formula, case, functional, remark, result
amorphous InGaZnO_x (In/Ga/Zn molar ratio 5/1/6), "In atom (bonded to 5 O; 2.68 Å from the defect) at interstitial H (charge +1; as a hydroxyl; nearest metals Zn at 2.5 Å, Zn at 2.6 Å, In at 2.7 Å, In at 3.0 Å and Zn at 3.3 Å)", HSE06 on r2SCAN geometries, "such values missed their lab check, which had only other elements; a learned potential made the glass", quadrupole coupling C_Q of ¹¹⁵In 330 MHz
amorphous InGaZnO_x (In/Ga/Zn molar ratio 4/1/1), "In atom (bonded to 5 O; 3.90 Å from the defect) at interstitial H (charge -1; as a hydroxyl; nearest metals In at 2.3 Å, Zn at 2.4 Å, In at 2.6 Å, In at 2.7 Å and In at 3.4 Å)", r2SCAN, "such values missed their lab check, which had only other elements; a learned potential made the glass; it may ionize in a larger cell; metals trap two of the electrons, and in HSE06 such forms are almost never as stable as charge +1; includes a lasting rearrangement of the glass", quadrupole coupling C_Q of ¹¹⁵In -208 MHz; field-gradient asymmetry η 0.76
amorphous InGaZnO_x (In/Ga/Zn molar ratio 1/1/2), "In atom (bonded to 5 O at 2.09 to 2.16 Å), defect-free, quenched sample 4", r2SCAN, "such values missed their lab check, which had only other elements; a learned potential made the glass", quadrupole coupling C_Q of ¹¹⁵In 296 MHz; field-gradient asymmetry η 0.21
amorphous InGaZnO4 cooled from the melt at 270 K/ps, "In atom (bonded to 5 O; 3.18 Å from the defect) at an O vacancy holding two H (charge 0; as two H on metals; the missing O was bonded to 2 In and 1 Ga; nearest metals Ga at 1.8 Å, In at 2.3 Å, Zn at 2.8 Å, In at 2.9 Å and Zn at 3.5 Å)", LAK on r2SCAN geometries, "such values missed their lab check, which had only other elements; a learned potential made the glass; includes a lasting rearrangement of the glass", quadrupole coupling C_Q of ¹¹⁵In 160 MHz